Simulation summary

Within RPBE against the same structure, B20 rhodium silicide (P213, No. 198) (compare: structure) is found to have a RPBE energy relative to the lower-energy structure reported for its trial of 31 meV per atom. Na2ZnO2 (Ibam) (compare: structure) was studied in RPBE against the same structure, where its RPBE energy relative to the lower-energy structure reported for its trial equals 17 meV per atom. Within RPBE against the same structure, Rh2As (Pnma) (compare: structure) is found to have a RPBE energy relative to the lower-energy structure reported for its trial of 87 meV per atom. berlinite-type boron phosphate (compare: structure) was studied in RPBE against the same structure, where its RPBE energy relative to the lower-energy structure reported for its trial equals 53 meV per atom. iron borate (Pnma, No. 62) (compare: structure) was studied in RPBE against the same structure, where its RPBE energy relative to the lower-energy structure reported for its trial equals 20 meV per atom. Within RPBE against the same structure, potassium hexafluoroniobate (P-31c, No. 163) (compare: structure) is found to have a RPBE energy relative to the lower-energy structure reported for its trial of -11 meV per atom.